First-principles data

At the r²SCAN+rVV10 level, Hf(OEt)4 adsorbed on amorphous Si3N4 with 4.3 NH2 and 4.3 NH per nm² (0.43 intact molecules per nm²) (remark: not checked against measurements; one small patch, and a learned potential made the glass; counts from the monomer, though the vapour can be largely dimers; the surface is metastable, as it has a lower form) shows an adsorption energy (negative if bound) of -2.23 eV.
According to HSE06-D3//r²SCAN+rVV10, butanal adsorbed on α-cristobalite SiO2(101) with 4.9 single silanols per nm² (0.61 intact molecules per nm²) (remark: the same calculation in r2SCAN+rVV10 missed its lab check; at best metastable, as a reacted form is lower in r2SCAN+rVV10) has an adsorption energy (negative if bound) of -0.89 eV.
At the RPBE-D3//r²SCAN+rVV10 level, iPrOH adsorbed on AlN(0001), with NH2 on three in four of the top Al atoms and NH3 on the rest (1.00 intact molecules per nm²) (remark: not checked against measurements; the slab has an unscreened polarization field) shows an adsorption energy (negative if bound) of -0.48 eV.
According to RPBE//rev-vdW-DF2, surface-bound MoO2I2 on silicon-terminated Mo5Si3(110) (remark: the same calculation in rev-vdW-DF2 missed its lab check) has an adsorption energy E_ads (negative = bound) of -1.50 eV and a formation energy taking Mo(s), HI(g), H2O(g) and H2(g) as the reference states of -2.33 eV.
According to r²SCAN+rVV10, hydroxylated monoclinic HfO2(-111) (2.3 terminal OH and 2.3 bridging OH per nm²) with adsorbed Co(CO)3(NO) (0.76 intact molecules per nm²) (remark: not checked against measurements; a bond of the surface opens) has an adsorption energy (negative if bound) of -1.03 eV.
According to ωB97M-V//r²SCAN+rVV10, SiMe3(NHSiMe3) adsorbed on fluorinated wurtzite ZnO(10-10), with 11.9 F per nm² (coverage 0.50 per nm², intact) (remark: not checked against measurements; the surface is metastable, as it has a lower form; a bond of the surface opens) has an adsorption energy (negative if bound) of -1.61 eV.
According to rev-vdW-DF2//r²SCAN+rVV10, Cl* on a-Al2O3, OH density 7.2 nm⁻² (0.90/nm² coverage) (remark: not checked against measurements; one small patch, and a learned potential made the glass; the surface is metastable, as it has a lower form; a bond of the surface opens) has an adsorption energy (negative if bound) of -1.12 eV and an adsorption energy relative to ½ Cl2 of 0.30 eV.
According to rev-vdW-DF2, cyclo[CH2CH2CH2CH2CHCH] in the adsorbed state on the silicon-terminated (10-11) facet of the hexagonal polymorph of MoSi2 (remark: this method missed its lab check) has an adsorption energy E_ads (negative = bound) of -1.40 eV and a ΔE_form (ref. CH4(g) and H2(g)) of 3.83 eV.
At the rev-vdW-DF2//r²SCAN+rVV10 level, TiCl4 on C-type (bixbyite) In2O3(111) after fluorination to 3.4 bridging F per square nanometre (0.56 intact molecules per nm²) (remark: not checked against measurements; a bond of the surface opens) shows an adsorption energy (negative if bound) of -1.55 eV.
According to optB88-vdW//rev-vdW-DF2, Ir(C2H4)2(acac) adsorbed on Ir(211) precovered with 4.4 Al per nm² (1.82 nm² cell, acac: acetylacetonate) (remark: the same calculation in rev-vdW-DF2 missed its lab check on clean surfaces; an adsorbed state may be short-lived) has an adsorption energy E_ads (negative = bound) of -2.92 eV.
At the RPBE-D3//r²SCAN+rVV10 level, N2 adsorbed on fluorinated β-Ga2O3(010), with 2.9 terminal F and 8.7 bridging F per nm² (coverage 0.73 per nm², intact) (remark: not checked against measurements; the surface is metastable, as it has a lower form) shows an adsorption energy (negative if bound) of -0.18 eV.
According to vdW-DF2, ethanoic acid adsorbed on the clean (110) face of RuAl (1.00 intact molecules per nm²) (remark: the same calculation in r2SCAN+rVV10 missed its lab check) has an adsorption energy (negative if bound) of -0.31 eV.
According to rev-vdW-DF2//r²SCAN+rVV10, octafluorocyclobutane adsorbed on hydroxylated anatase TiO2(001), with 4.7 terminal OH per nm² (coverage 0.78 per nm², intact) (remark: not checked against measurements; the real surface's reconstruction is left out) has an adsorption energy (negative if bound) of -0.31 eV.
According to RPA+rSE@PBEsol//r²SCAN+rVV10, HCl adsorbed on Si(110), with one H on each top Si atom (coverage 0.80 per nm², intact) (remark: not checked against measurements) has an adsorption energy (negative if bound) of -0.12 eV.
At the ωB97M-V//r²SCAN+rVV10 level, N2 on clean amorphous InGaZnO4 (0.86 intact molecules per nm²) (remark: not checked against measurements; one small patch, and a learned potential made the glass) shows an adsorption energy (negative if bound) of -0.35 eV.
At the r²SCAN+rVV10 level, atomic O adsorbed on GaN(0001), with three F for every four top Ga atoms (0.95/nm² coverage) (remark: not checked against measurements; the slab has an unscreened polarization field; a bond of the surface opens) shows an adsorption energy (negative if bound) of -2.92 eV and an adsorption energy relative to ½ O2 of -0.09 eV.
At the RPA@PBEsol//r²SCAN+rVV10 level, acetic acid adsorbed on TiN(111), with a full layer of O in the places of the next N (coverage 1.08 per nm², intact) (remark: not checked against measurements; an idealized termination; at best metastable, as a reacted form is lower in r2SCAN+rVV10; a bond of the surface opens) shows an adsorption energy (negative if bound) of -0.57 eV.
At the r²SCAN+rVV10 level, CpH adsorbed on bare Cu(111) (1.14 intact molecules per nm²) (remark: this method missed its lab check) shows an adsorption energy (negative if bound) of -0.93 eV.
At the r²SCAN+rVV10//rev-vdW-DF2 level, NH3 adsorbed on Ru(0001) precovered with 1.3 (Cp) per nm² (1.59 nm² cell) (remark: the same calculation in rev-vdW-DF2 missed its lab check on clean surfaces) shows an adsorption energy E_ads (negative = bound) of -1.14 eV.
According to r²SCAN+rVV10//rev-vdW-DF2, SiBr2I2 adsorbed on Si-terminated TaSi2(10-12) (remark: the same calculation in rev-vdW-DF2 missed its lab check) has an adsorption energy E_ads (negative = bound) of -0.65 eV and a reaction energy of formation from gaseous HBr, SiH4, HI and H2 of -3.58 eV.
At the RPBE//rev-vdW-DF2 level, adsorbed BI3 on Mo(321) (remark: the same calculation in rev-vdW-DF2 missed its lab check; an adsorbate has partly split; some starts fell apart, so it may be short-lived) shows an adsorption energy E_ads (negative = bound) of -0.75 eV and a formation energy taking HI(g), BH3(g) and H2(g) as reference states of -2.21 eV.
At the optB88-vdW//rev-vdW-DF2 level, surface-bound SiBr3CH3 on (210)-oriented TiSi (silicon termination, axial lengths b < c < a) (remark: the same calculation in rev-vdW-DF2 missed its lab check) shows an adsorption energy E_ads (negative = bound) of -0.87 eV and a reaction energy of formation from gaseous CH4, SiH4, HBr and H2 of -3.19 eV.
At the vdW-DF2 level, Ru(EtCp)2 adsorbed on bare NiAl(110) (1.08 intact molecules per nm²) (remark: the same calculation in r2SCAN+rVV10 missed its lab check) shows an adsorption energy (negative if bound) of -0.79 eV.
At the rev-vdW-DF2 level, SiCl3OCH(CH3)2/C54-TiSi2(111) (Si-terminated) (remark: this method missed its lab check) shows an adsorption energy E_ads (negative = bound) of -0.58 eV and an E_f vs. CH4(g), H2O(g), SiH4(g), HCl(g) and H2(g) of -1.85 eV.